Simulation summary

According to DFT (r2SCAN), Ti2ReGa2 [P4/mbm] has a density of states within about 0.2 eV of the Fermi level of 0.354 states/eV per atom.

At the revTPSS level, InFe$_2$ [P-3m1, no. 164] shows a density of states within about 0.2 eV of the Fermi level of 0.408 states/eV per atom, a mean Fermi velocity of 5.507 10⁵ m/s, a spin polarisation near the Fermi level of 4.77 % and a largest spin moment on one atom of 2.501 μB.

At the HISS level, BiIn$_2$Te [P4/mmm, no. 123] shows a density of states within about 0.2 eV of the Fermi level of 0.295 states/eV per atom and a mean Fermi velocity of 11.47 10⁵ m/s.

At the BEEF-vdW level, SnMoS$_2$Te$_2$ [P-3m1, no. 164] (remark: doubtful) shows a density of states within about 0.2 eV of the Fermi level of 0.651 states/eV per atom.

According to r²SCAN-L, TiWSr$_2$O$_6$ [C2/m, no. 12] has a density of states within about 0.2 eV of the Fermi level of 0.289 states/eV per atom.

At the SCAN level, Pb3HgTe4 [P4/mmm] (at 6 GPa) (remark: doubtful: the average over energy may be far from the value at the Fermi level itself, and can even change the other way) shows a density of states within about 0.2 eV of the Fermi level of 0.298 states/eV per atom.

At the AM05 level, Zn$_5$Cd [Cmmm, no. 65] shows a density of states within about 0.2 eV of the Fermi level of 0.305 states/eV per atom.

At the SG4 level, Cd3ZnTe4 [C2/m] shows a density of states within about 0.2 eV of the Fermi level of 0.283 states/eV per atom.

At the DFT (r2SCAN) level, ZrMoWN3 [Imm2] shows a density of states within about 0.2 eV of the Fermi level of 0.461 states/eV per atom.

According to hybrid DFT (HSE06), NiRhTa$_4$ [I422, no. 97] has a density of states within about 0.2 eV of the Fermi level of 0.621 states/eV per atom, a shear modulus (Hill average) of 74.83 GPa, a Young's modulus (Hill average) of 203.3 GPa, an elastic constant C11 of 340.1 GPa, an elastic constant C12 of 235.9 GPa and an elastic constant C13 of 143.4 GPa.

At the BEEF-vdW level, Au3Cd [I4/mmm] (-1% uniaxial strain along [110]) shows a density of states within about 0.2 eV of the Fermi level of 0.295 states/eV per atom, a mean Fermi velocity of 13.45 10⁵ m/s, an energy relative to the unstrained cell of 0.486 meV/atom and a uniaxial stress, positive in tension of -0.761 GPa.

At the DFT (r2SCAN) level, CuMgSTe [P4/mmm, no. 123] shows a density of states within about 0.2 eV of the Fermi level of 0.413 states/eV per atom and a mean Fermi velocity of 4.854 10⁵ m/s.